DFT results

crystal & space group & system & functional & remark & result & expt. \\
\hline
TaNbP2 & Pmm2 & - & DFT (PBE) & - & maximum first-shell bond length around tantalum 2.545 Å & - \\
KInCr₂F₁₀ & Pmma, No. 51 & - & PBE+U & - & formation energy -2.89 eV/atom & - \\
WMoS₂Se₂ & P6̄m2, No. 187 & [11̄00] axis strained uniaxially by -1% & GFN1-xTB (tight binding) & doubtful: it relaxed to a cell whose proportions differ from the given one's by over 8% & hole eff. mass (directional harmonic avg.) 1.092 m_0; strain energy per atom 0.939 meV per atom; applied uniaxial stress (σ > 0 for tension) -1.646 GPa & - \\
Ga₂Al₃PSb₄ & R3m, No. 160 & biaxial ε∥ = +2%, (0001) plane & revTPSS & doubtful: the gap is so narrow that the bands may be crossed or inverted & calculated band-gap energy 0.10 eV & - \\
TiSi & Cmmm, No. 65 & - & DFT (PBEsol) & - & D(E) averaged from about 0.2 eV below to about 0.2 eV above EF 0.537 states/eV per atom; G_VRH 59.85 GPa; aggregate Young's modulus Y (VRH) 157.7 GPa & TiSi (Pnma): Young's modulus 214.84 GPa \\
CuO₂ & Cmcm, No. 63 & under 10 GPa pressure & PBE+D3(BJ) & - & D(E) averaged from about 0.2 eV below to about 0.2 eV above EF 0.869 states/eV per atom & - \\
PbZrO₃ & Amm2, No. 38 & - & SevenNet-0 (machine-learned potential) & - & lowest optical-branch frequency at the BZ center (negative for an imaginary mode) -66.85 cm⁻¹ & - \\
CoNi₃GeSi₃ & Pm, No. 6 & - & PET-OMat-S (machine-learned potential) & without LO-TO splitting & maximum zone-center phonon frequency (no LO-TO splitting) 402 cm⁻¹ & - \\